Simulation summary

According to optB88-vdW//r²SCAN+rVV10, the reaction O-H* + Ru(EtCp)(dmpd) → O-Ru(EtCp)* + Hdmpd (Ru(EtCp)(dmpd) = (2,4-dimethylpentadienyl)(ethylcyclopentadienyl)ruthenium) at a full inhibitor layer of butylphosphonic acid (bound by BuPO3H2 + OH* → PC4H10O3* + H2O; 3.4 per nm²), less one molecule per cell, on amorphous SiO2 with 4.1 OH per nm² (1.45 nm² cell) (remark: not checked against measurements; an unconfirmed saddle; one patch of a glass that a learned potential made; the slab has a lower form) has a transition-state energy (relative to the separated reactants) of 0.27 eV, an activation barrier (from the adsorbed state) of 1.59 eV and a shift of the transition-state energy by the inhibitor (inhibited less uninhibited surface, each at its best site) of 1.10 eV.